{"compound": "monoclinic KP2S7V", "space_group": "C2", "method": "r²SCAN", "elastic constant (C44) [GPa]": 4.5, "elastic constant (C55) [GPa]": 6.2, "elastic constant (C66) [GPa]": 17.8, "elastic constant (C15) [GPa]": 4.0, "elastic constant (C25) [GPa]": -2.3, "elastic constant (C35) [GPa]": 0.3}